Computed values

formula; symmetry; theory; energy barrier for interlayer sliding [meV Å⁻²]; sliding energy barrier (higher value if there are two interlayer gaps) [meV Å⁻²]
NaSn2As2; R-3m; r2SCAN+rVV10; 18.84; 18.84
BiGeTe3; R-3; r2SCAN+D4; 1.65; 1.65
Sn3Te4; R-3m; r2SCAN+rVV10; 1.78; 1.78
orthorhombic silicon diarsenide; -; r2SCAN+D4; 0.72; 0.72